Calculated properties

* PdCo₃ (space group Imm2): EAM (force field) (remark: without LO-TO splitting) ω_max(Γ) 291 cm⁻¹
* AlCo₃Mo₂ (space group P4/mmm): PET-OMat-S (machine-learned potential) (remark: without LO-TO splitting) ω_max(Γ) 349 cm⁻¹